DFT results

1. CaBiO₂Br (Cmcm): an optimally tuned hybrid (PBE-based) tuned share of exact exchange at short range 43.6 %, spread of the Wannier function that it's tuned on 2.03 Å²
2. Li₂GeI₄ (Fmm2): an optimally tuned hybrid (PBE-based) tuned share of exact exchange at short range 40.7 %, spread of the Wannier function that it's tuned on 2.40 Å²
3. LaSnSbO₆ (R3): an optimally tuned hybrid (PBE-based) tuned share of exact exchange at short range 26.1 %, spread of the Wannier function that it's tuned on 0.96 Å²
4. Na₂MgSnTe₄ (I4̄2m): an optimally tuned hybrid (PBE-based) tuned share of exact exchange at short range 33.3 %, spread of the Wannier function that it's tuned on 2.97 Å²